DFT results

H* + MoF6* → HF* + MoF5* on Si-terminated Mo5Si3(110) was studied in optB88-vdW//rev-vdW-DF2 (remark: this method puts whole depositions too far uphill), where its reaction energy for separately adsorbed reactants and products equals 0.18 eV.